Formula & Case & Functional & Remark & Result \\
\hline
Hacac* → acac* + H* on the Rh(111) surface & Hacac: acetylacetone (enol), acac: acetylacetonate & optB88-vdW//rev-vdW-DF2 & the same calculation in rev-vdW-DF2 missed its lab check & reaction barrier measured from the adsorbed reactant 0.82 eV; apparent activation energy relative to the gas-phase reactant -0.75 eV \\
the reaction CH3C(CH)CH3* → CH3C(C)CH3* + H* on Ru(10-11) & - & RPBE//rev-vdW-DF2 & - & reaction barrier measured from the adsorbed reactant 0.09 eV \\
Mo(OH)_ads → MoO_ads + H_ads on silicon-terminated tetragonal MoSi₂(112) & - & RPBE//rev-vdW-DF2 & - & reaction barrier measured from the adsorbed reactant 1.32 eV \\
the reaction SiBr2I* → SiBrI* + Br* on Si-terminated Mo3Si(110) & - & optB88-vdW//rev-vdW-DF2 & the same calculation in rev-vdW-DF2 missed its lab check & reaction barrier measured from the adsorbed reactant 0.25 eV \\
formation of Ti(NH)* and CH₃CH(CH₃)O* from Ti(CH₃CH(CH₃)O)(NH)* on TiN(100) terminated by both N and Ti atoms & - & optB88-vdW//rev-vdW-DF2 & the same calculation in rev-vdW-DF2 missed its lab check & reaction barrier measured from the adsorbed reactant 2.18 eV \\
AlF₂I* -> AlF₂* + I* on γ-TiAl(110) with Al termination & - & rev-vdW-DF2 & this method missed its lab check; the top lies below the separated reactants or products & reaction barrier measured from the adsorbed reactant 0.24 eV; apparent activation energy relative to the gas-phase reactant -2.04 eV \\
AlHI* dissociation to AlI* + H* on the NiAl(110) surface exposing both Al and Ni & - & optB88-vdW//rev-vdW-DF2 & the same calculation in rev-vdW-DF2 missed its lab check & reaction barrier measured from the adsorbed reactant 0.08 eV \\
reaction Ta(N(CH3)2)3(NH3)* → Ta(N(CH3)2)2(NH3)* + N(CH3)2* on N-terminated ε-TaN(10-11) & - & rev-vdW-DF2 & this method missed its lab check & reaction barrier measured from the adsorbed reactant 0.44 eV \\
CH₃CH₂CH₃(ads) → CH₃CH₂CH₂(ads) + H(ads) on Si-terminated NbSi₂(101̄2) & - & r2SCAN+rVV10//rev-vdW-DF2 & the same calculation in rev-vdW-DF2 missed its lab check & reaction barrier measured from the adsorbed reactant 1.26 eV; apparent activation energy relative to the gas-phase reactant 0.96 eV \\
decomposition of adsorbed SiH₂N(C(CH₃)(NCH₃))(CH₃) to adsorbed N,N'-dimethylacetamidinate and adsorbed SiH₂ over Ni(111) & Me-amd: N,N'-dimethylacetamidinate & rev-vdW-DF2 & this method missed its lab check & reaction barrier measured from the adsorbed reactant 0.32 eV \\
dissociation of MoO(NH)Cl₃* into MoOCl₃* and NH* on Mo/N-terminated β-Mo₂N(001) & - & r2SCAN+rVV10//rev-vdW-DF2 & the same calculation in rev-vdW-DF2 missed its lab check & reaction barrier measured from the adsorbed reactant 1.19 eV \\
reaction Ir(CH2CHCHCH2)(Cp)* → Ir(cyclo[CCHCHCHCH])(CH2CHCHCH2)* + H* on Ir(211) & - & r2SCAN+rVV10//rev-vdW-DF2 & the same calculation in rev-vdW-DF2 missed its lab check; the barrier may be far too high, as the path may not begin at the reactant's lowest pose; DFT didn't follow the whole path & reaction barrier measured from the adsorbed reactant 1.03 eV; apparent activation energy relative to the gas-phase reactant -4.08 eV \\
surface reaction BH₂I_ads → BHI_ads + H_ads on single-crystal Mo(321) & - & rev-vdW-DF2 & this method missed its lab check & reaction barrier measured from the adsorbed reactant 0.65 eV; apparent activation energy relative to the gas-phase reactant -2.69 eV \\
the reaction Al(CH3)3Cl* → Al(CH3)3* + Cl* on W(110) & - & RPBE//rev-vdW-DF2 & a bond is so stretched that an adsorbate may be little more than its pieces; the barrier may be far too high, as the path may not begin at the reactant's lowest pose; further bonds break past the saddle & reaction barrier measured from the adsorbed reactant 1.04 eV \\
CH₃NH₂* dissociation to CH₃NH* + H* on the IrAl(110) surface exposing both Al and Ir & - & optB88-vdW//rev-vdW-DF2 & the same calculation in rev-vdW-DF2 missed its lab check & reaction barrier measured from the adsorbed reactant 0.96 eV; apparent activation energy relative to the gas-phase reactant -0.15 eV \\
the reaction SiH2Br* → SiH2* + Br* on Si-terminated tetragonal WSi2(112) & - & optB88-vdW//rev-vdW-DF2 & the same calculation in rev-vdW-DF2 missed its lab check & reaction barrier measured from the adsorbed reactant 0.46 eV \\
reaction CH3CH* → CH3C* + H* on Si-terminated ZrSi2(021) (axes c < a < b) & - & rev-vdW-DF2 & this method missed its lab check & reaction barrier measured from the adsorbed reactant 0.72 eV \\
reaction Al(CH3CH(CH2)CH3)2(Me-amd)* → Al(CH3CH(CH2)CH3)2* + Me-amd* on Al-terminated θ-CuAl2(001) & Me-amd: N,N'-dimethylacetamidinate & rev-vdW-DF2 & this method missed its lab check; the path may rise further; only an estimate, as no saddle converged & reaction barrier measured from the adsorbed reactant 0.95 eV; apparent activation energy relative to the gas-phase reactant -0.97 eV \\
reaction TiCpCl* → Ti(Cp)* + Cl* on Al-terminated Al3Ti(110) & - & rev-vdW-DF2 & this method missed its lab check & reaction barrier measured from the adsorbed reactant 0.38 eV \\
CH₃CH(CH₂)NC(CH₃)N* dissociation to CH₃C(N)NCH(CH₂)CH₂* + H* on the CoAl(110) surface exposing both Al and Co & - & optB88-vdW//rev-vdW-DF2 & the same calculation in rev-vdW-DF2 missed its lab check & reaction barrier measured from the adsorbed reactant 1.17 eV \\
EtCp–SiI₂ bond cleavage in adsorbed cyclo[C(CH₂CH₃)(SiI₂)CHCHCHCH] on Si-terminated CoSi₂(111) (both fragments adsorbed) & - & r2SCAN+rVV10//rev-vdW-DF2 & the same calculation in rev-vdW-DF2 missed its lab check & reaction barrier measured from the adsorbed reactant 0.72 eV \\
the reaction Al(N(CH3)2)Br2* → Al(N(CH3)2)Br* + Br* on Al/Sc-terminated Al3Sc(111) & - & optB88-vdW//rev-vdW-DF2 & the same calculation in rev-vdW-DF2 missed its lab check & reaction barrier measured from the adsorbed reactant 0.08 eV; apparent activation energy relative to the gas-phase reactant -2.07 eV \\
the reaction cyclo[C(CHCH2)CCCHCH]* → cyclo[C(CHCH)CCCHCH]* + H* on Si-terminated NiSi2(111) & - & RPBE//rev-vdW-DF2 & - & reaction barrier measured from the adsorbed reactant 1.11 eV \\
CH₂NH* dissociation to CHNH* + H* on the RhAl(110) surface exposing both Al and Rh & - & RPBE//rev-vdW-DF2 & - & reaction barrier measured from the adsorbed reactant 0.35 eV; apparent activation energy relative to the gas-phase reactant -0.19 eV \\